Simulation summary

Calculations on Ti incorporated on the Al sublattice (Ti_{Al}) in 2H-AlN (charge -1, spin 1, about C3v symmetry, nucleus: N with 3 Al at 1.84 Å and 1 Ti at 2.22 Å, 2.22 Å from the atom with the most spin) with PBEsol on HSE06 geometries yield an isotropic part of the nitrogen-14 hyperfine tensor of -2.72 MHz, a dipolar hyperfine coupling T of ¹⁴N (A∥ = A_iso + 2T) of -0.40 MHz, an e²Qq/h (¹⁴N) of 0.04 MHz and a spin density integrated over the atom's Voronoi cell of 0.054 electrons.